DFT results

compound & functional & result \\
\hline
Ag3Sn (100) deposited on SiC (111)B (F-43m) & r²SCAN+rVV10 & shortest distance across 2.22 Å; interface dipole -1.30 eV \\
C2/m CuAl(001) on I-42d AgGaS2(101) & r²SCAN+rVV10 & shortest distance across 2.26 Å; interface dipole -0.25 eV \\
Cmcm ZrGe2(010) on P63/mmc Ti2AlN(0001) & r²SCAN+rVV10 & shortest distance across 2.62 Å \\
Zr3AlN (001) deposited on cubic HfO2 (111) & r²SCAN+rVV10 & shortest distance across 2.17 Å; interface dipole 0.34 eV \\